Compound	Symmetry	System	Functional	Remark	Result
Zr3CP	Cmcm	-	r2SCAN+SOC	-	density of states within about 0.2 eV of the Fermi energy 0.390 states/eV per atom
Al2B3N3Sb2	R3m	-	LAK	-	density of states within about 0.2 eV of the Fermi energy 0.202 states/eV per atom
Ru2RhNi2Al5	R-3m	-	r²SCAN	-	density of states within about 0.2 eV of the Fermi energy 0.346 states/eV per atom
KBiN2	Fd-3m	-	r2SCAN+rVV10	-	density of states within about 0.2 eV of the Fermi energy 0.724 states/eV per atom
TiOsFeAl	F-43m	+2.4% (001) biaxial strain	LDA	-	density of states within about 0.2 eV of the Fermi energy 0.910 states/eV per atom; average v_F 2.672 10⁵ m/s; spin polarization P close to the Fermi level -34.07 %; max. atomic spin moment m_s 0.639 Bohr magnetons; MAE per atom (> 0 for easy axis) -0.150 meV per atom; K_MCA (> 0 for an easy axis) -1.843 MJ/m³
Pb4Ge3Sn	Amm2	P = 1 GPa	GGA-PBEsol	-	density of states within about 0.2 eV of the Fermi energy 0.206 states/eV per atom
IrNi6Ag	P4/mmm	-	GGA-PBEsol	-	density of states within about 0.2 eV of the Fermi energy 1.659 states/eV per atom; spin polarization P close to the Fermi level -22.57 %; max. atomic spin moment m_s 0.448 Bohr magnetons
BaMgAgGa	R3m	-	v2-sregTM	-	density of states within about 0.2 eV of the Fermi energy 0.676 states/eV per atom; average v_F 3.404 10⁵ m/s
CaPdP	P63/mmc	-2% biaxial strain in the (10-10) plane	LDA	-	density of states within about 0.2 eV of the Fermi energy 0.641 states/eV per atom
Al2B3As3Sb2	Imm2	-	r²SCAN	-	density of states within about 0.2 eV of the Fermi energy 0.051 states/eV per atom
LaCdIn2Al4	P4/mmm	-	LDA	-	density of states within about 0.2 eV of the Fermi energy 0.340 states/eV per atom
ZrIrSi	P-62m	-	HSE	-	density of states within about 0.2 eV of the Fermi energy 0.329 states/eV per atom
YAgSi	P63/mmc	-	rev-vdW-DF2	-	density of states within about 0.2 eV of the Fermi energy 0.321 states/eV per atom
Ti2FeIr2PdZn2	P-4m2	-	HSE	-	density of states within about 0.2 eV of the Fermi energy 0.124 states/eV per atom; G_H 102.2 GPa; polycrystalline Young's modulus (Hill) 264.5 GPa; elastic constant C11 365.2 GPa; elastic constant C12 106.9 GPa; elastic constant C13 171.8 GPa
Mo3Ir2NiSi3	P3m1	on the lattice of Mo3Co2NiSi3	LDA	-	density of states within about 0.2 eV of the Fermi energy 0.546 states/eV per atom
VCo3B2	P6/mmm	-	r2SCAN+rVV10	-	density of states within about 0.2 eV of the Fermi energy 0.702 states/eV per atom
Pd4Al	I4/m	-	LAK	-	density of states within about 0.2 eV of the Fermi energy 0.468 states/eV per atom
PdNi2AsTe	P2_1/m	-	AM05	-	density of states within about 0.2 eV of the Fermi energy 0.684 states/eV per atom
Ir3B2	Imma	-	vdW-DF3-opt1	-	density of states within about 0.2 eV of the Fermi energy 0.356 states/eV per atom
Ir2Ni	P-3m1	-	vdW-DF2	-	density of states within about 0.2 eV of the Fermi energy 1.287 states/eV per atom; average v_F 4.018 10⁵ m/s
Zr2PtPd	P2_1/m	same cell size and shape as Zr2PtNi	GGA-PBEsol	doubtful	density of states within about 0.2 eV of the Fermi energy 0.517 states/eV per atom
Nb2PtCo3	R-3m	[1-100] axis strained uniaxially by +2%	HSE	-	density of states within about 0.2 eV of the Fermi energy 0.521 states/eV per atom
MgSc2HfO	P4/mmm	-	r²SCAN	-	density of states within about 0.2 eV of the Fermi energy 0.615 states/eV per atom
Nb5WCo4	P4/mmm	-	SOGGA	-	density of states within about 0.2 eV of the Fermi energy 1.107 states/eV per atom
VNi6Si	P4/mmm	-	GGA-PBEsol	-	density of states within about 0.2 eV of the Fermi energy 0.770 states/eV per atom
Sc4SnSe3	Cmmm	on the lattice of Sc4GeSe3	HSE	-	density of states within about 0.2 eV of the Fermi energy 0.287 states/eV per atom; G_H 55.62 GPa; polycrystalline Young's modulus (Hill) 140.4 GPa; Voigt-Reuss-Hill Poisson ratio ν_VRH 0.262; aggregate compressional wave velocity V_P 5.633 km/s; polycrystalline transverse sound velocity 3.200 km/s
Sb2Ga2SSe5	P-3m1	-	r2SCAN+D3(BJ)	-	density of states within about 0.2 eV of the Fermi energy 0.134 states/eV per atom
Cu2Ge	Fm-3m	-	LDA	-	density of states within about 0.2 eV of the Fermi energy 0.365 states/eV per atom; average v_F 10.74 10⁵ m/s
La3Se4	R-3m	-	r2SCAN+rVV10	-	density of states within about 0.2 eV of the Fermi energy 0.320 states/eV per atom; G_H 13.54 GPa; polycrystalline Young's modulus (Hill) 35.76 GPa; elastic constant C11 76.63 GPa; elastic constant C12 26.35 GPa; elastic constant C13 19.27 GPa
platinum(II) fluoride	P4_2/mnm	same cell size and shape as NiF2	mTASK	doubtful: a missing or small moment may come from starting with too little spin, or none	density of states within about 0.2 eV of the Fermi energy 0.529 states/eV per atom
Mg6BiSbN	F-43m	+3% (001) biaxial strain	GGA-PBEsol	-	density of states within about 0.2 eV of the Fermi energy 0.340 states/eV per atom; energy relative to the unstrained structure 3.780 meV per atom; average in-plane stress (tensile positive) 1.210 GPa
Au3AsSe4	P-43m	-	HSE	-	density of states within about 0.2 eV of the Fermi energy 0.311 states/eV per atom